Simulation summary

Compound  Symmetry  System  Functional  Result
ZnTe  -  Te_i  r2SCAN+rVV10 with HSE06 band edges  emission width at 300 K (electron capture at charge +1) 0.21 eV
Ba2CaUO6  C2/m  Ca on U's site  r2SCAN with HSE06 band edges  emission width at 300 K (electron capture at charge -3) 0.64 eV